1. fcc Pt: AM05 (remark: doubtful) electronic DOS in a window of about ±0.4 eV centered on the Fermi energy 1.559 states/eV per atom
2. HgZn$_2$Se$_3$ in #44, (100) slab, 8.2 Å slab: DFT (PBEsol) E$_{vac}$ − E$_{CBM}$ 4.3 eV
3. Al$_2$AsBi in #156, (11$\bar{2}$0) slab, 6.4 Å slab: LAK (remark: doubtful: it includes the strain energy of another functional's geometry) surface energy γ 0.5 J m-2
4. Cd3SeTe2 in Imm2, (010) surface, 20.2 Å film: PBEsol+D3(BJ) calculated lowest direct bandgap 0.861 eV
5. Pt$_3$Pd$_2$ in #12, (100) slab, 12.0 Å slab: vdW-DF-C09 (remark: doubtful: it includes the strain energy of another functional's geometry) surface energy γ 2.3 J m-2
6. Ta$_2$PdSe$_6$ in #12, freestanding sheet, 2-layer: r2SCAN+D3(BJ) electronic DOS in a window of about ±0.2 eV centered on the Fermi energy 0.131 states/eV per atom
7. 4H-Ge in #194, $\mathrm{Li_{i}}^{0}$, 32-atom cell, μ$_i$ = μ$_i$(pure element): DFT (PBEsol) (remark: doubtful) defect formation enthalpy ΔH$_f$ -0.2 eV
8. HfWO$_4$ in #14, (001) slab, 10.2 Å slab: DFT (PBEsol) (remark: doubtful: it includes the strain energy of another functional's geometry) surface energy γ 0.9 J m-2
9. Nb2WCN2 in P3m1, neutral W vacancy, 24-atom cell, from the pure elements: RPBE (remark: doubtful: it includes the strain energy of another functional's geometry) defect formation enthalpy ΔH$_f$ 4.7 eV
10. FeCoN in #31, (100) slab, 4.2 Å slab: DFT-LDA net magnetic moment μ 0.8 μ_B/atom
11. LaPt$_2$GeSi in #25: DFT (PBEsol) mean atomic volume 18 A^3/atom
12. FeSi-type RuSi in #198, (001) slab, 7.1 Å slab: DFT (PBE) surface energy γ 2.1 J m-2
13. In$_6$Se$_5$S in #8: PBE+D3(BJ) m$_h$* (harmonic average over directions) 0.260 m_e
14. Hf4CN3 in Cmmm, neutral N vacancy (site 2 of 2), 32-atom cell, from the pure elements: PET-MAD-S 1.6 (machine-learned potential) defect formation enthalpy ΔH$_f$ 3.5 eV
15. TaGa3 in I4/mmm: DFT (PBEsol) electronic DOS in a window of about ±0.4 eV centered on the Fermi energy 0.234 states/eV per atom
16. BAlP$_2$ in #160, (11$\bar{2}$0) slab, 7.0 Å slab: HSE06 hybrid DFT calculated lowest direct bandgap 1.784 eV
17. Li2PdH4 in I4/mmm, (101) surface, 14.7 Å film: DFT (PBE) surface energy γ 0.2 J m-2
18. Sc$_2$InAl$_3$N$_6$ in #157, (10$\bar{1}$0) slab, 4.9 Å slab: DFT (PBEsol) calculated lowest direct bandgap 1.628 eV
19. trigonal Te in P3121, (0001) surface, 17.9 Å film: DFT (PBE) ionization energy 5.0 eV; vs measured: Te (P3121): ionisation energy 4.9 eV (photoemission threshold)
20. LiCuBr$_2$ in #115, freestanding sheet, number of layers: 1: PBE+D3(BJ)+SOC ionization energy 5.4 eV
21. filled skutterudite SrFe$_4$Sb$_{12}$: revPBE maximum site-projected spin moment 0.678 μ_B
22. TaMoS$_4$, freestanding sheet: DFT (PBEsol) length of lattice vector a 3.234 Å, average distance from each atom to its closest neighbor 2.414 Å, thickness between the outermost atoms 3.110 Å, average distance d$_{avg}$ from Mo to the 6 nearest atoms 2.410 Å, average distance d$_{avg}$ from Ta to the 6 nearest atoms 2.439 Å
23. WSSe in P-6m2: r2SCAN+D3(BJ) length of lattice vector a 3.230 Å, unit-cell parameter c 25.50 Å
24. B$_4$P$_3$N in #215, $\mathrm{O_{P}}$, substitution level 1/12: DFT (PBE) energy of substitution -0.1 eV